First-principles data

When CoNiF4 (Cmmm) (+1.2% shear strain between [001] and [010]) is calculated with DFT-PBE, the magnetization M is 0.17 μB/atom. When HgPbSSe (#25) is calculated with GLLB-SC, the calculated electronic band gap is 0.96 eV.